Simulation summary

Q: What does DFT (PBEsol) give for a F substitutional on N ($\mathrm{F_{N}}$) (site 4 of 8) in ZnN$_6$ (C2, #5) (8.33% F)?
A: The net spin moment of the cell is 2 μB and the largest spin moment on one atom is 0.594 μB.